DFT results

Task: estimate the r2SCAN+rVV10 result for Ti15In6BiAs2 (Fmmm, no. 69) (remark: doubtful: it includes the strain energy of another functional's geometry).
Answer: formation energy -0.4 eV/atom

Q: What does HSE03 give for a gold atom occupying a nickel lattice site (AuNi) (site 2 of 2) in CoNi3Al4 (Pmmm, no. 47) (substituted fraction x = 1/12) (remark: doubtful: the cells may be in different spin or electronic states, so their differences needn't come from the stated change)?
A: The density of states within about 0.4 eV of the Fermi level is 0.294 states/eV per atom and the net spin moment of the cell is 6.612 μB.

Task: estimate the HSE06 result for a copper atom occupying a silver lattice site (CuAg) in Ti2AgAl3 (C2/m, no. 12) (substituted fraction x = 1/6).
Answer: substitution energy -0.3 eV

Q: What does r²SCAN give for Ti2ZrMoSeS7 (Cm, no. 8)?
A: The density of states within about 0.4 eV of the Fermi level is 0.295 states/eV per atom, the spin polarisation near the Fermi level is 71.28 % and the largest spin moment on one atom is 1.349 μB.

Q: What does HISS give for a (010)-oriented RbAgH2Br4 surface (I222, no. 23) (4.0 Å slab)?
A: The calculated band gap is 5.2 eV.

Task: estimate the PBEsol result for a (101)-oriented Sr5Ca surface (P4/mmm, no. 123) (13.2 Å slab).
Answer: surface energy 0.4 J/m2

Q: What does AM05 give for MoCu2Ru2Ni3 (Pmm2)?
A: The density of states within about 0.4 eV of the Fermi level is 1.105 states/eV per atom.

Q: What does PBEsol give for a neutral phosphorus-on-iron antisite (PFe) in EuFe4P12 (Im-3, no. 204) (calculated in a cell of 34 atoms)?
A: The density of states within about 0.4 eV of the Fermi level is 0.518 states/eV per atom, the spin polarisation near the Fermi level is 69.71 %, the net spin moment of the cell is 13.07 μB and the largest spin moment on one atom is 6.577 μB.

Task: estimate the r²SCAN result for a tungsten atom occupying a zirconium lattice site (WZr) in Zr2Si (I4/mcm, no. 140) (substituted fraction x = 1/16).
Answer: substitution energy 1.2 eV

Q: What does WC give for CdZn2S2Te (P3m1, no. 156)?
A: The hole mass (harmonic mean over directions) is 0.209 m_e.

Q: What does r2SCAN+D4 give for a (11-20)-oriented BeHgS2 surface (R3m, no. 160) (7.5 Å slab)?
A: The surface energy is 0.3 J/m2.

Q: What does HSE06 give for AsNbO4 (P2_1, no. 4)?
A: The calculated widest gap near the Fermi level is 4.146 eV and the calculated gap between filled and empty levels is 4.146 eV.

Task: estimate the HSEsol result for a (101)-oriented TaNb4Si3 surface (I4/mcm, no. 140) (9.0 Å slab).
Answer: density of states within about 0.2 eV of the Fermi level 0.398 states/eV per atom

Q: What does r²SCAN give for Ge substituting for Si (5-fold site) in La2VIr4Si3 (P-4m2) (1 in 9) (remark: doubtful)?
A: The net spin moment of the cell is 3.291 μB.

Task: estimate the PBEsol result for a (10-10)-oriented TaMoFe4 surface (P-3m1, no. 164) (12.1 Å slab) (remark: doubtful).
Answer: work function 4.4 eV

Task: estimate the PET-MAD-S 1.6 (machine-learned potential) result for HfRhZn2 (Cmm2, no. 35) (remark: doubtful: it relaxed to a cell whose proportions differ from the given one's by over 8%).
Answer: volume 16 Å³/atom

Task: estimate the PET-OMat-S (machine-learned potential) result for TiRu3Al2 (P-3m1, no. 164).
Answer: volume 14 Å³/atom

Task: estimate the vdW-DF2 result for a (110)-oriented V2WRh surface (P4/mmm, no. 123) (4.3 Å slab).
Answer: density of states within about 0.2 eV of the Fermi level 1.106 states/eV per atom

Q: What does r²SCAN give for Mg8SbAs3N2 (Amm2)?
A: The density is 3.880 g/cm³, the mean distance to the nearest neighbour is 2.295 Å, the lattice constant a is 5.917 Å, the lattice constant b is 5.911 Å, the lattice constant c is 13.93 Å and the mean distance from Sb to its 9 nearest neighbours is 2.967 Å.

Task: estimate the SevenNet-0 (machine-learned potential) result for CaLaAl2Si2 (C2/m, no. 12).
Answer: shear modulus (Hill average) 22.58 GPa, Young's modulus (Hill average) 59.20 GPa, elastic constant C11 108.4 GPa, elastic constant C12 56.52 GPa, elastic constant C13 32.55 GPa and elastic constant C33 53.53 GPa

Task: estimate the PBEsol result for MnFe3CoNi (P4mm) (remark: doubtful).
Answer: volume 10 Å³/atom

Task: estimate the PBEsol result for a (10-10)-oriented Hf2N surface (P-3m1, no. 164) (8.3 Å slab).
Answer: density of states within about 0.2 eV of the Fermi level 1.159 states/eV per atom

Task: estimate the LDA result for L12 TiAl3 (Pm-3m).
Answer: density of states within about 0.4 eV of the Fermi level 0.574 states/eV per atom

Q: What does HSE06 give for a (11-20)-oriented Pt2CuIn4 surface (R-3m, no. 166) (8.6 Å slab)?
A: The work function is 4.3 eV.

Q: What does PBEsol give for RuNi3SiGe (Pm)?
A: The formation energy is -0.5 eV/atom.

Q: What does BLYP give for a (11-20)-oriented ZrHgS2 surface (R-3m, no. 166) (7.2 Å slab) (remark: doubtful: it includes the strain energy of another functional's geometry)?
A: The surface energy is 0.4 J/m2.

Task: estimate the HSE12s result for a (100)-oriented Mg4Zr5 surface (I4/mmm, no. 139) (18.8 Å slab) (remark: doubtful: it includes the strain energy of another functional's geometry).
Answer: surface energy 1.5 J/m2

Q: What does HSE06 give for Ba2CaPbTi4O12 (Fmm2, no. 42)?
A: The density is 6.035 g/cm³, the mean distance to the nearest neighbour is 2.006 Å, the lattice constant a is 7.791 Å, the lattice constant b is 11.24 Å, the lattice constant c is 11.38 Å and the mean distance from Pb to its 11 nearest neighbours is 2.783 Å.

Q: What does r2SCAN+SOC give for a (101)-oriented Sc3Pt2In surface (P4/mmm, no. 123) (12.6 Å slab)?
A: The work function is 3.8 eV.

Task: estimate the r²SCAN result for Zn substituting for Ga (site 1 of 2) in ScGa3Al2N6 (P-4m2) (1 in 12) (remark: doubtful).
Answer: net spin moment of the cell 0.333 μB and largest spin moment on one atom 0.103 μB

Task: estimate the rev-vdW-DF2 result for a (10-10)-oriented beta-Nb2C surface (20.2 Å slab) (remark: doubtful: it includes the strain energy of another functional's geometry).
Answer: surface energy 3.3 J/m2

Q: What does r2SCAN+rVV10 give for an antimony atom occupying a molybdenum lattice site (SbMo) in HfMoO4 (I4_1/amd, no. 141) (substituted fraction x = 1/4)?
A: The net spin moment of the cell is 5 μB and the largest spin moment on one atom is 1.422 μB.